Computed values

We ran RPBE on Si substituting for Al at the (101)[010] symmetric tilt grain boundary in θ-CuAl2 (solute concentration per unit boundary area: 1.08 nm⁻²) (remark: not checked against measurements; a lower structure of the clean boundary exists) and found that its ΔE_seg, most stable site, referenced to the like site in bulk CuAl2 (negative for binding) is -0.03 eV.